Calculations on lithium scandium bromide (space group No. 5) with r²SCAN+rVV10 yield a V/N of 24.2 Å3/atom. With r²SCAN, we obtain for Pt5Cu3 (space group R-3m) a ΔEf of -0.16 eV/atom.